{"formula": "bare RuAl(110)", "case": "surface Ru atom (bonded to 6 Al and 4 Ru, and to 2 C and Co of the adsorbate; 0.1 Å above the adsorbate-free surface's top heavy atom) beside reacted dicobalt hexacarbonyl tert-butylacetylene (split into C10H9Co2O4 (on Al and Ru), 2 × CO (on Ru) and H (on Ru)), coverage 1.00 per nm²", "xc": "PBEsol ΔSCF on r2SCAN+rVV10 geometries", "remark": "its lab check passed, but had no case like this; other products may be lower", "Ru 3d5/2 BE shift from the substrate signal [eV]": 0.67}